First-principles data

At the r2SCAN+D4 level, Bi2ZnTiO6 (space group I4mm) shows a ΔE_f of -2.00 eV per atom.

According to r2SCAN meta-GGA, TiIrGe(201) (space group Pnma, no. 62) (remark: perhaps lowered by a distortion) has a surface energy of 1.87 J/m2.

According to HSE06 hybrid DFT, rhombohedral LaOF has a calculated E_g of 5.86 eV.

At the DFT (PBE) level, CaNi4Zn2 (space group P42/mnm, no. 136) shows a calculated E_g of 0.00 eV.

At the Quantum ESPRESSO (PBE) level, a 6-µm-thick 3C-BP drift layer with a doping concentration of 1 × 10¹⁶ cm⁻³ (remark: an upper limit) shows a decimal logarithm of the current density due to tunnelling at breakdown of -20 A/cm².

At the DFT (PBEsol) level, B2 MgTl (space group Pm-3m, no. 221) shows a net spin moment of 0.00 μ_B/atom.

According to r2SCAN meta-GGA, La2Ni2Si (space group I4/mmm, no. 139) has a calculated E_g of 0.00 eV.

According to r2SCAN+rVV10, Ba(OH)Br (space group Pnma) has a net spin moment of 0.00 μ_B/atom.